DFT results

According to HSE, a (100)-oriented Mn₂Sn₃O₈ surface in C2/m (thickness t = 10.0 Å) has a magnetization M of 0.8 μB per atom.

According to BEEF-vdW, the (11-20) surface of delafossite PdCoO2 in R-3m (8.4 Å film) has a magnetization M of 0.1 μB per atom.